Within r2SCAN+rVV10, the ligand transfer F* + Zn(C2H5)2 → C2H5* + ZnF(C2H5), which hands C2H5 to a top Hf atom (originally bonded to 5 F and 1 O) on amorphous HfO2 with 6.7 F per nm² (1.19 nm² cell) (remark: one patch of a glass that a learned potential made; the surface is metastable, as it has a lower form) is found to have a C-Hf separation at the saddle point (bond formed in the reaction) of 2.29 angstrom, a Zn-F separation at the saddle point (bond formed in the reaction) of 1.85 angstrom, an interatomic Zn-C distance in the activated complex (bond cleaved by the reaction) of 2.67 angstrom, an interatomic F-Hf distance in the activated complex (bond cleaved by the reaction) of 2.18 angstrom and a ν_imag of the transition state (lower bound) of 52 cm-1.